Calculated properties

a single Pb adatom on Si(111), with one Cl on each top Si atom was studied in HSE06//r²SCAN+rVV10 (remark: the same calculation in r2SCAN+rVV10 missed its lab check on barriers; the program warned about an electronic state), where its E_a for hopping along the fast-diffusion direction equals 0.406 eV. the gas-phase oxidative addition Rh(C2H4)2(acac) + H2S -> RhH(C2H4)2(acac)(SH) (acac = acetylacetonate) (acac: acetylacetonate) was studied in ωB97X-D3(BJ), where its activation entropy ΔS‡ at 298 K and 1 bar for the singlet pathway from isolated reactants equals -140.2 J/(mol K) and its ΔZPE‡ (singlet, relative to separated reactants) equals 0.4 kJ mol⁻¹. Sr-Nb co-doped m-ZrO2 (P21/c), 6.25 cat% Sr and 12.5 cat% Nb (stress-free, one quasi-random Zr26Nb4Sr2O64 cell) was studied in HSE06 hybrid DFT (remark: not checked against measurements), where its theoretical energy gap (counting any defect levels) equals 4.64 eV. a NH-decorated O vacancy near the interface of amorphous SiO2 on a β-Ga2O3(-201) substrate (1.0 Å into the β-Ga2O3 from interface 1) was studied in TASK (remark: one site in one model; shallow levels aren't counted; the passivant doesn't stay bonded at the defect), where its thermodynamically stable charge state with Fermi level at the valence band edge of β-Ga2O3 equals 1 e and its stable charge with the Fermi level at the CBM of β-Ga2O3 equals 0.00 e. Within LAK on r²SCAN geometries, an O atom (bonded to 1 Ga and 2 Zn; 2.90 Å from the defect) at an O vacancy (charge 0; the missing O was bonded to 1 Ga and 2 Zn; nearest metals Ga at 1.5 Å, Zn at 1.8 Å, Zn at 2.1 Å, Ga at 2.8 Å and Ga at 3.3 Å) in amorphous gallium zinc oxide with an atomic Ga:Zn ratio of 1:1 (remark: such values missed their lab check; a learned potential made the glass; the sign means little, as η is near 1) is found to have a C_Q(¹⁷O) of 4.83 MHz. Within r²SCAN with HSE06 band edges, a Mn-for-Ti substitution in ordered PbZr0.5Ti0.5O3 (R3m, No. 160) (in the growth that favours it most, with chemical potentials relative to the elements of -2.02 eV for Mn and -5.74 eV for Ti) (remark: not checked against measurements) is found to have a defect formation energy at the valence band maximum (q = +1) of 0.56 eV, a defect formation energy at the valence band maximum (q = 0) of 0.43 eV, a defect formation energy at the valence band maximum (q = -1) of 2.64 eV, a defect formation energy at the valence band maximum (q = -2) of 5.13 eV and a midgap formation energy of 0.43 eV. An In atom (neighbours O at 2.05, 2.12, 2.23 and 2.29 Å; nearest metal Zn at 3.17 Å; 3.93 Å from the defect) at an O vacancy holding one H (charge 0; as H on metal; the missing O was bonded to 3 In; nearest metals In at 2.0 Å, In at 2.2 Å, In at 2.3 Å, Zn at 3.1 Å and In at 3.1 Å) in InGaZnO4 (amorphous) was studied in r2SCAN meta-GGA (remark: a learned potential made the glass; the structure isn't a minimum in HSE06; it may ionize in a larger cell; this form is never the stable one in HSE06), where its s contribution to the local spin moment in the PAW sphere equals 0.027 electrons, its atomic p spin population (PAW sphere) equals 0.020 electrons and its d-orbital spin population in the atom's PAW sphere equals 0.007 electrons. Within r2SCAN meta-GGA, an O atom (bonded to 1 In and 2 Ga; 3.16 Å from the defect) at an O vacancy holding one H (charge -1; as H on metal; the missing O was bonded to 1 In and 2 Ga; nearest metals Ga at 1.4 Å, Ga at 1.6 Å, In at 2.4 Å, Ga at 2.9 Å and Ga at 3.4 Å) in amorphous indium gallium oxide with an atomic In:Ga ratio of 1:5 (remark: such values missed their lab check; a learned potential made the glass; metals trap two of the electrons, and in HSE06 such forms are almost never as stable as charge +1) is found to have a C_Q(¹⁷O) of 5.62 MHz and a η_Q of 0.24. Within r²SCAN on HSE06 geometries, the complex formed by a P-for-C substitution and a vanadium-for-Si substitution in 4H-silicon carbide (4H polytype, charge +1, spin 1/2, on the quasi-cubic site of C and the quasi-cubic site of Si, about Cs symmetry, nucleus: C with 3 Si at 1.86 Å and 1 V at 1.96 Å, 1.96 Å from the atom with the most spin, mean of 2 alike) is found to have a site spin magnetisation (Voronoi-cell integration) of 0.012 electrons. Within r²SCAN ΔSCF on r²SCAN+rVV10 geometries, an N atom (in a molecule with no bond to the surface; bonded to 2 C and Zr; one of 4 alike) of intact adsorbed Zr(NEtMe)4 on am-SiO2 with a surface concentration of 4.1 Si-CH3 moieties per nm² (coverage 0.69 per nm²) (remark: not checked against measurements; one small patch, and a learned potential made the glass) is found to have an initial-state part of the N 1s shift (relative to N bonded to 2 C and Zr in gaseous Zr(NEtMe)4) of -0.16 eV. Within r2SCAN meta-GGA, the F–Ge complex (F_N–Ge_Ga) in wurtzite gallium nitride (in its lowest form at each charge) (remark: not checked against measurements) is found to have a lowest of the three principal elastic dipole components, charge +1, Fermi level pinned to the VBM (positive = lattice dilation) of 3.1 eV, a P_2 (principal elastic dipole components ordered P_1 ≤ P_2 ≤ P_3, positive = expansive), q = +1, E_F = E_VBM of 6.2 eV and a largest elastic dipole eigenvalue at charge +1, Fermi energy at the valence-band maximum (positive if the lattice expands) of 13.1 eV. Within r2SCAN meta-GGA, a free-standing 1.7 nm thick (100) film of purple plague (Fm-3m, No. 225) (11 atomic layers, both faces Al-terminated, 300 K, current along [001]) (remark: not checked against measurements) is found to have a ballistic conductance per unit width at E − E_F = -0.2 eV of 17.7 G₀/nm, a ballistic conductance per unit width at E − E_F = -0.1 eV of 17.8 G₀/nm, a ballistic conductance per unit width at E − E_F = +0.1 eV of 15.8 G₀/nm and a ballistic conductance per unit width at E − E_F = +0.2 eV of 15.3 G₀/nm. Within G0W0@ωB97X-D3(BJ)//ωB97X-D3(BJ), gaseous MnBr2 (name: manganese dibromide) (remark: not checked against measurements) is found to have an ionization energy of occupied level 1, counted from the highest, degenerate levels grouped of 10.5 eV, an ionization energy of occupied level 2, counted from the highest, degenerate levels grouped of 10.9 eV, an ionization energy of occupied level 3, counted from the highest, degenerate levels grouped of 11.0 eV, an ionization energy of occupied level 4, counted from the highest, degenerate levels grouped of 11.1 eV, an ionization energy of occupied level 5, counted from the highest, degenerate levels grouped of 11.6 eV and an ionization energy of occupied level 6, counted from the highest, degenerate levels grouped of 11.8 eV. The Hf–Y complex (Hf_Al–Y_Al) in 2H-aluminum nitride (charge -1, spin 1, about Cs symmetry, nucleus: Al with 4 N at 1.82 to 1.90 Å, 5.47 Å from the atom with the most spin, mean of 2 alike) was studied in r²SCAN on HSE06 geometries (remark: the isotropic part lacks core polarization), where its ²⁷Al isotropic hyperfine coupling constant equals 15.1 MHz and its b(²⁷Al) = (A_∥ − A_iso)/2 equals 0.72 MHz. Within DFT-LDA, Mo at the Σ27 (115)[1-10] symmetric tilt grain boundary in fcc Cu (substituting for Cu, 1.0 solute atoms per nm²) (remark: may depend on the cell's size; the functionals differ on the solute's moment) is found to have a Mo dopant magnetic moment of 0.00 μB. Within PBEsol on HSE06 geometries, a Bi-for-Si substitution in sinoite (disilicon dinitride oxide) (charge -2, spin 1/2, about C1 symmetry, nucleus: N with 3 Si at 1.72 to 1.74 Å, 3.18 Å from the atom with the most spin) (remark: this charge is never the stable one) is found to have a ¹⁴N isotropic hyperfine coupling constant of 14.9 MHz, a ¹⁴N dipolar HFCC A_dip (A∥ = A_iso + 2A_dip) of 2.00 MHz, a ¹⁴N nuclear quadrupole coupling constant of -2.16 MHz and a site spin magnetisation (Voronoi-cell integration) of 0.068 electrons. Within r2SCAN meta-GGA, Fe on Zr's site in monoclinic ZrO2 (P21/c) (charge -1, 5 unpaired electrons) is found to have an interatomic distance r(Fe–O) to the 5th closest O atom of 2.20 Å, a spring constant along the line from iron to the 5th closest oxygen atom of -0.8 eV/Å², an interatomic distance r(Fe–O) to the 6th closest O atom of 2.31 Å, a spring constant along the line from iron to the 6th closest oxygen atom of -2.3 eV/Å², an interatomic distance r(Fe–O) to the 7th closest O atom of 2.48 Å and a spring constant along the line from iron to the 7th closest oxygen atom of -2.3 eV/Å². Within HSE06-D3(BJ)//r²SCAN+rVV10, the reaction N-H* + B(OEt)3 → N-B(OEt)2* + EtOH (first ligand exchange) on β-Si3N4(0001) with 6.0 NH2 and 6.0 NH per nm² (1.50 nm² cell) is found to have a theoretical pre-reaction bandgap of the thin slab with surface states included of 4.14 eV, an E_HOMO − E_vac of the slab before the reaction step of -4.87 eV, a vacuum-referenced LUMO level of the slab prior to the reaction of -0.73 eV, a theoretical band gap of the thin slab at the transition state (surface states included) of 4.28 eV, a theoretical thin-slab band gap including surface states after the reaction and removal of any gaseous product of 4.21 eV and a slab HOMO energy vs. vacuum after reaction (any gas-phase product removed) of -4.98 eV. Within r²SCAN+rVV10, wurtzite ZnO with Na on 8.33% of the cation sites and Sc on 8.33% of the cation sites (stress-free, one quasi-random Zn40Na4Sc4O48 cell, uniform polarization reversal through the layered hexagonal structure) is found to have a cell volume per cation at the saddle point of 23.14 Å³, a c/a at the transition state of 1.306 and a theoretical energy gap (at the transition state) of 1.54 eV. dissociation of adsorbed AlFI2 into AlFI* and I* on Al-terminated ZrAl3(110) (D0₂₃ structure) was studied in rev-vdW-DF2 (remark: this method puts whole depositions too far uphill), where its Δ_rE for separately adsorbed species equals 0.02 eV. Within binary-encounter-Bethe (BEB) theory on G0W0 levels//ωB97X-D3(BJ), gaseous ScCl2(NMe2) (name: dichloro(dimethylamido)scandium) (remark: not checked against measurements) is found to have a total electron-impact ionization cross section at 70 eV of 19.0 Å², a total electron-impact ionization cross section at 100 eV of 18.3 Å², a total electron-impact ionization cross section at 200 eV of 14.3 Å², a total electron-impact ionization cross section at 500 eV of 8.34 Å² and a total electron-impact ionization cross section at 1000 eV of 5.03 Å². Within optB88-vdW//rev-vdW-DF2, the reaction SiH2I2* → SiH2I* + I* on Ni-terminated δ-Ni2Si(100) (axes b < a < c) precovered with 5.7 I per nm² (1.05 nm² cell) (remark: the same calculation in rev-vdW-DF2 missed its lab check on clean surfaces' barriers; a lower path, on which other bonds change too, may exist) is found to have a TS energy vs. gas-phase reactant of -0.02 eV and a coverage-induced shift of the transition-state energy from its clean-surface value, both relative to the gas phase of 2.23 eV. Ba-doped tetragonal (P42/nmc) Hf0.5Zr0.5O2 with Ba on 3.12% of cation sites and compensating vacancies on 1.56% of O sites (clamped to the polar phase's (001) plane at 0% biaxial strain, in its own lowest orientation, one quasi-random Zr16Hf15BaO63 cell) was studied in HSE06 on r²SCAN+rVV10 geometries (remark: not checked against measurements; the tetragonal cell is distorted, and is tetragonal only on average), where its HOMO offset relative to the polar Pca2_1 film, with levels aligned at the anions equals -0.02 eV and its conduction band edge relative to that of the polar Pca21 film, with levels aligned at the anions equals 0.16 eV. Within rev-vdW-DF2, Cu(dmap)2 adsorbed on Al/Cu-terminated θ-CuAl2(101) (dmap: 1-dimethylamino-2-propoxide) (remark: this method missed its lab check on binding energies; a bond is so stretched that an adsorbate may be little more than its pieces; some starts fell apart, so it may be short-lived) is found to have an adsorption Gibbs free energy ΔG_ads(T, p) at T = 200 °C and p = 10 Pa, harmonic approximation of -2.69 eV, an adsorption Gibbs free energy ΔG_ads(T, p) at T = 300 °C and p = 10 Pa, harmonic approximation of -2.40 eV and an adsorption Gibbs free energy ΔG_ads(T, p) at T = 400 °C and p = 10 Pa, harmonic approximation of -2.12 eV.